First-principles data

When Zn_Si in 4H-SiC (P6_3mc, no. 186) (4H polytype, charge -1, spin 1/2, on the hexagonal site of Si, about Cs symmetry, nucleus: C with 3 Si at 1.82 to 1.83 Å and 1 Zn at 2.00 Å, 3.35 Å from the atom with the most spin, mean of 2 alike) is calculated with HSE06, the ¹³C hyperfine A-tensor eigenvalue closest to zero is 0.09 MHz, the intermediate-magnitude principal value of the ¹³C hyperfine tensor is 0.57 MHz, the ¹³C hyperfine principal value Azz (largest in magnitude) is 21.7 MHz and the core contribution to A_iso(¹³C) is -8.05 MHz.
When a nearest-neighbor C_i–C_i pair in diamond (C) (charge -1, spin 1/2, about C1 symmetry, nucleus: C with 4 C at 1.49 to 1.58 Å, 4.11 Å from the atom with the most spin) is calculated with HSE06, the ¹³C hyperfine A-tensor eigenvalue closest to zero is 47.2 MHz, the intermediate-magnitude principal value of the ¹³C hyperfine tensor is 47.4 MHz, the ¹³C hyperfine principal value Azz (largest in magnitude) is 59.3 MHz and the core contribution to A_iso(¹³C) is -3.83 MHz.
When a nearest-neighbor Au_Si–C_i pair in Si (charge -2, spin 1/2, about Cs symmetry, nucleus: C with 3 Si at 1.81 to 1.86 Å, part of the defect and with the most spin) is calculated with HSE06, the ¹³C hyperfine A-tensor eigenvalue closest to zero is 6.83 MHz, the intermediate-magnitude principal value of the ¹³C hyperfine tensor is 8.17 MHz, the ¹³C hyperfine principal value Azz (largest in magnitude) is 141 MHz and the core contribution to A_iso(¹³C) is -53.1 MHz.
We ran HSE06 on interstitial C in α-quartz SiO2 (P3221) (charge -1, spin 1/2, about C1 symmetry, nucleus: C with 1 O at 1.33 Å and 2 Si at 1.81 Å, part of the defect and with the most spin) and found that its ¹³C hyperfine A-tensor eigenvalue closest to zero is -16.0 MHz, its intermediate-magnitude principal value of the ¹³C hyperfine tensor is -16.2 MHz, its ¹³C hyperfine principal value Azz (largest in magnitude) is 151 MHz and its core contribution to A_iso(¹³C) is -63.4 MHz.